Relaxed structures from a DFT study of these cases:
- tricarbonyl(trimethylenemethane)ruthenium adsorbed on a full inhibitor layer of 1,2,4-triazole (bound by triazole → C2H2N3* + ½ H2; 5.4 per nm²) on bare Cu(111)
- the reaction [C2H2N3]* + Ru(tmm)(CO)3 → [C2H2N3]Ru(tmm)(CO)2* + CO (Ru(tmm)(CO)3 = tricarbonyl(trimethylenemethane)ruthenium) at a full inhibitor layer of 1,2,4-triazole (bound by triazole → C2H2N3* + ½ H2; 5.4 per nm²) on bare Cu(111)
- the reaction Ru(tmm)(CO)3 → Ru(tmm)(CO)2* + CO* (Ru(tmm)(CO)3 = tricarbonyl(trimethylenemethane)ruthenium) at a full inhibitor layer of 1,2,4-triazole (bound by triazole → C2H2N3* + ½ H2; 5.4 per nm²) on bare Cu(111)
- the reaction Ru(tmm)(CO)3 → Ru(CO)3* + tmm* (Ru(tmm)(CO)3 = tricarbonyl(trimethylenemethane)ruthenium) at a full inhibitor layer of 1,2,4-triazole (bound by triazole → C2H2N3* + ½ H2; 5.4 per nm²) on bare Cu(111)
- tricarbonyl(trimethylenemethane)ruthenium adsorbed on a full inhibitor layer of 1,2,4-triazole (bound by triazole → C2H2N3* + ½ H2; 5.4 per nm²), less one molecule per cell, on bare Cu(111)
- the reaction [C2H2N3]* + Ru(tmm)(CO)3 → [C2H2N3]Ru(tmm)(CO)2* + CO (Ru(tmm)(CO)3 = tricarbonyl(trimethylenemethane)ruthenium) at a full inhibitor layer of 1,2,4-triazole (bound by triazole → C2H2N3* + ½ H2; 5.4 per nm²), less one molecule per cell, on bare Cu(111)
- the reaction Ru(tmm)(CO)3 → Ru(tmm)(CO)2* + CO* (Ru(tmm)(CO)3 = tricarbonyl(trimethylenemethane)ruthenium) at a full inhibitor layer of 1,2,4-triazole (bound by triazole → C2H2N3* + ½ H2; 5.4 per nm²), less one molecule per cell, on bare Cu(111)

They can include metastable forms and reference structures, such as a clean host or a free molecule. Learned potentials proposed many of the starting structures, and made any amorphous part.

A slab (C20Cu108H20N21O2Ru), relaxed in r2SCAN+rVV10 with the first 54 atoms held:
172
Lattice="13.0813 0 0 -6.5407 11.3288 0 0 0 27.5" pbc="T T F"
Cu 2.907 0 6
Cu 7.267 0 6
Cu 11.628 0 6
Cu 0.727 1.259 6
Cu 5.087 1.259 6
Cu 9.448 1.259 6
Cu -1.454 2.518 6
Cu 2.907 2.518 6
Cu 7.267 2.518 6
Cu 0.727 3.776 6
Cu 5.087 3.776 6
Cu 9.448 3.776 6
Cu -1.454 5.035 6
Cu 2.907 5.035 6
Cu 7.267 5.035 6
Cu -3.634 6.294 6
Cu 0.727 6.294 6
Cu 5.087 6.294 6
Cu -1.454 7.553 6
Cu 2.907 7.553 6
Cu 7.267 7.553 6
Cu -3.634 8.811 6
Cu 0.727 8.811 6
Cu 5.087 8.811 6
Cu -5.814 10.07 6
Cu -1.453 10.07 6
Cu 2.907 10.07 6
Cu 1.454 0 8.055
Cu 5.814 0 8.055
Cu 10.174 0 8.055
Cu -0.727 1.259 8.055
Cu 3.634 1.259 8.055
Cu 7.994 1.259 8.055
Cu 1.454 2.518 8.055
Cu 5.814 2.518 8.055
Cu 10.174 2.518 8.055
Cu -0.727 3.776 8.055
Cu 3.634 3.776 8.055
Cu 7.994 3.776 8.055
Cu -2.907 5.035 8.055
Cu 1.454 5.035 8.055
Cu 5.814 5.035 8.055
Cu -0.727 6.294 8.055
Cu 3.634 6.294 8.055
Cu 7.994 6.294 8.055
Cu -2.907 7.553 8.055
Cu 1.454 7.553 8.055
Cu 5.814 7.553 8.055
Cu -5.087 8.811 8.055
Cu -0.727 8.811 8.055
Cu 3.634 8.811 8.055
Cu -2.907 10.07 8.055
Cu 1.454 10.07 8.055
Cu 5.814 10.07 8.055
Cu 8.725 0.004 10.079
Cu 2.18 1.254 10.098
Cu 6.535 1.259 10.079
Cu -0.032 2.499 10.074
Cu 4.341 2.525 10.123
Cu 2.179 3.74 10.09
Cu 6.517 3.741 10.138
Cu -0.019 5.04 10.138
Cu 4.366 5.015 10.078
Cu 8.729 5.003 10.089
Cu -2.179 6.279 10.076
Cu 2.163 6.265 10.081
Cu 6.549 6.287 10.082
Cu 0.017 7.536 10.127
Cu 4.346 7.554 10.082
Cu -2.2 8.815 10.118
Cu 2.151 8.801 10.085
Cu 6.516 8.766 10.127
Cu -4.368 10.036 10.075
Cu -0.017 10.039 10.141
Cu 4.379 10.052 10.144
Cu -2.181 11.299 10.086
Cu 6.512 11.304 10.076
Cu 10.887 1.24 10.165
Cu 8.717 2.504 10.167
Cu 10.891 3.765 10.156
Cu 8.707 7.547 10.151
Cu 5.067 6.278 12.049
Cu -1.444 7.573 12.049
Cu 7.263 10.03 12.048
Cu 7.264 0.008 12.063
Cu 0.719 1.201 12.056
Cu 5.049 1.242 12.052
Cu 0.74 3.737 12.062
Cu 2.911 5.003 12.065
Cu 7.258 5.03 12.065
Cu -3.612 6.281 12.088
Cu 2.899 7.517 12.059
Cu 2.886 10.041 12.066
Cu -3.672 11.289 12.068
Cu 9.478 1.184 12.206
Cu 2.838 2.419 12.222
Cu 7.162 2.523 12.198
Cu -1.432 2.562 12.156
Cu 9.375 3.74 12.203
Cu 5.077 3.834 12.229
Cu -1.403 5.096 12.195
Cu 0.782 6.215 12.219
Cu 7.292 7.481 12.22
Cu -3.673 8.775 12.214
Cu 5.01 8.767 12.233
Cu 0.735 8.854 12.224
Cu -1.421 10.114 12.217
Cu 5.111 11.224 12.227
N 8.748 1.25 14.045
N 7.533 1.894 14.021
N 11.947 1.956 13.99
N 9.765 4.362 14.038
N -2.261 5.247 13.971
N 12.039 0.587 14.058
N 3.331 2.787 14.084
N 4.333 3.734 14.059
N 1.073 6.85 14.056
N 6.667 7.609 14.084
N 0.895 8.217 14.077
N 5.432 8.22 14.085
N -3.294 9.363 14.053
N -2.061 9.978 14.068
C 6.998 1.708 15.232
C -0.846 2.415 15.195
C -2.161 5.788 15.196
C 12.385 0.304 15.313
C 8.852 0.73 15.271
C 2.909 2.738 15.349
C 4.425 4.191 15.314
C 9.323 4.43 15.294
C 1.426 6.511 15.302
C 6.835 7.133 15.321
C 4.951 8.057 15.322
C 1.146 8.591 15.333
C -3.781 9.507 15.289
C -1.904 10.436 15.313
H -1.412 6.524 15.45
H 6.036 2.11 15.511
H -0.842 3.462 15.455
H 9.715 0.167 15.592
H 5.121 4.963 15.609
H 1.635 5.494 15.602
H 7.731 6.612 15.63
H 3.977 8.415 15.626
H -4.742 9.118 15.582
H -1.015 10.956 15.637
H 2.126 2.072 15.688
H 8.499 3.833 15.655
H 1.078 9.618 15.662
H 5.984 10.632 15.688
N 7.787 0.991 16.04
N 10.012 5.302 16.044
N -0.572 1.418 16.056
N 3.566 3.592 16.145
N 5.797 7.4 16.123
N 1.476 7.564 16.125
N -2.947 10.161 16.102
H 2.284 0.468 17.53
O 0.24 4.698 17.861
C 0.041 3.568 17.977
H 6.971 10.248 17.971
Ru -0.247 1.717 18.161
C 1.918 1.101 18.332
H 2.574 1.905 18.642
C 11.001 1.865 18.617
C 6.634 10.905 18.767
O 9.912 1.965 18.971
C 1.023 0.53 19.285
H 5.883 10.491 19.428
C 0.46 1.47 20.212
H 1.082 2.282 20.569
H -0.301 1.125 20.902

A slab (C23Cu108H22N24O3Ru), relaxed in r2SCAN+rVV10 with the first 54 atoms held:
181
Lattice="13.0813 0 0 -6.5407 11.3288 0 0 0 30" pbc="T T F"
Cu 2.907 0 6
Cu 7.267 0 6
Cu 11.628 0 6
Cu 0.727 1.259 6
Cu 5.087 1.259 6
Cu 9.448 1.259 6
Cu -1.454 2.518 6
Cu 2.907 2.518 6
Cu 7.267 2.518 6
Cu 0.727 3.776 6
Cu 5.087 3.776 6
Cu 9.448 3.776 6
Cu -1.454 5.035 6
Cu 2.907 5.035 6
Cu 7.267 5.035 6
Cu -3.634 6.294 6
Cu 0.727 6.294 6
Cu 5.087 6.294 6
Cu -1.454 7.553 6
Cu 2.907 7.553 6
Cu 7.267 7.553 6
Cu -3.634 8.811 6
Cu 0.727 8.811 6
Cu 5.087 8.811 6
Cu -5.814 10.07 6
Cu -1.453 10.07 6
Cu 2.907 10.07 6
Cu 1.454 0 8.056
Cu 5.814 0 8.056
Cu 10.174 0 8.056
Cu -0.727 1.259 8.056
Cu 3.634 1.259 8.056
Cu 7.994 1.259 8.056
Cu 1.454 2.518 8.056
Cu 5.814 2.518 8.056
Cu 10.174 2.518 8.056
Cu -0.727 3.776 8.056
Cu 3.634 3.776 8.056
Cu 7.994 3.776 8.056
Cu -2.907 5.035 8.056
Cu 1.454 5.035 8.056
Cu 5.814 5.035 8.056
Cu -0.727 6.294 8.056
Cu 3.634 6.294 8.056
Cu 7.994 6.294 8.056
Cu -2.907 7.553 8.056
Cu 1.454 7.553 8.056
Cu 5.814 7.553 8.056
Cu -5.087 8.811 8.056
Cu -0.727 8.811 8.056
Cu 3.634 8.811 8.056
Cu -2.907 10.07 8.056
Cu 1.454 10.07 8.056
Cu 5.814 10.07 8.056
Cu 2.152 1.247 10.111
Cu 6.533 1.254 10.076
Cu 10.892 1.262 10.132
Cu -0.018 2.507 10.138
Cu 4.343 2.523 10.104
Cu 2.172 3.733 10.104
Cu 6.518 3.728 10.14
Cu 0.001 5.008 10.113
Cu 4.378 5.028 10.122
Cu 8.734 5.022 10.098
Cu -2.189 6.278 10.102
Cu 2.163 6.271 10.093
Cu 6.538 6.267 10.067
Cu 0.009 7.548 10.102
Cu 4.345 7.537 10.137
Cu 8.714 7.529 10.145
Cu -2.204 8.821 10.105
Cu 2.164 8.781 10.106
Cu 6.51 8.763 10.086
Cu -4.372 10.034 10.054
Cu 4.37 10.063 10.126
Cu -2.177 11.299 10.083
Cu 2.172 11.327 10.074
Cu 6.524 11.317 10.059
Cu 8.715 2.508 10.155
Cu 10.89 3.784 10.164
Cu -0.015 10.039 10.156
Cu 5.055 1.224 12.046
Cu 7.274 4.982 12.041
Cu -1.459 7.615 12.037
Cu 7.263 10.002 12.006
Cu -3.663 11.263 12.04
Cu 7.242 0.009 12.079
Cu 2.924 4.995 12.056
Cu 0.708 6.33 12.13
Cu 2.933 7.46 12.141
Cu 7.253 7.48 12.128
Cu 2.884 10.058 12.054
Cu 0.728 1.155 12.154
Cu 9.504 1.184 12.158
Cu 2.896 2.377 12.172
Cu 7.179 2.491 12.211
Cu -1.495 2.619 12.173
Cu 0.814 3.69 12.158
Cu 9.391 3.74 12.201
Cu 5.081 3.807 12.244
Cu -1.425 5.113 12.181
Cu -3.61 6.329 12.186
Cu 5.133 6.256 12.166
Cu -3.702 8.788 12.166
Cu 0.701 8.871 12.241
Cu 5.026 8.884 12.19
Cu 5.128 11.296 12.157
Cu -1.446 10.106 12.261
N 12.572 0.823 13.835
N -0.266 5.445 13.843
N 6.074 7.116 13.841
N 8.79 1.07 13.985
N 7.519 1.604 13.975
N 11.881 2.007 14.023
N 3.55 2.47 14.025
N 0.677 4.436 13.984
N 2.281 7.511 13.979
N 5.477 8.348 14.049
N -3.353 9.281 14.021
N 4.439 3.517 14.128
N 9.227 4.389 14.061
N 9.46 5.747 14.066
N 1.329 8.507 14.084
N -2.124 9.893 14.136
C -0.079 0.465 15.063
C -0.405 5.975 15.075
C 6.422 6.678 15.066
C 8.956 0.55 15.2
C 7.026 1.367 15.197
H 6.934 5.739 15.216
C 2.735 7.313 15.219
C -3.937 9.408 15.214
H -6.029 10.906 15.227
C 3.313 2.062 15.274
C -1.133 2.256 15.323
C 9.146 4.036 15.348
C 1.012 4.444 15.269
H -1.055 6.812 15.279
C 4.645 3.673 15.438
C 9.517 6.097 15.351
H 3.485 6.57 15.449
C 5.504 8.538 15.361
C 1.299 8.828 15.379
H -4.908 8.986 15.433
C -2.067 10.33 15.396
H 9.868 0.056 15.503
H 2.647 1.246 15.511
H 6.044 1.69 15.504
H 8.969 3.025 15.674
H 1.726 3.76 15.698
H -3.383 7.107 15.678
H -1.572 3.132 15.777
H 5.299 4.426 15.848
H 5.081 9.408 15.839
H 0.644 9.58 15.787
H -1.211 10.844 15.803
N 7.886 0.721 15.989
N -0.448 1.319 16.007
N 0.356 5.375 15.979
N 6.088 7.525 16.032
N 2.164 8.118 16.114
N -3.172 10.049 16.1
N 3.972 2.787 16.185
N 9.327 5.066 16.181
H -2.847 8.087 17.857
H -1.96 6.471 17.982
C -1.956 7.542 18.146
C -0.705 8.24 18.179
H -1.656 10.192 18.284
H 0.437 6.443 18.572
C -0.784 9.616 18.57
H 0.135 10.167 18.727
C 0.38 7.508 18.755
H 1.323 8.016 18.905
Ru -1.229 8.122 20.186
C -2.857 8.918 20.811
C -1.465 6.417 21.017
O -3.835 9.407 21.143
O -1.596 5.378 21.476
C -0.079 8.857 21.523
O 0.639 9.306 22.292
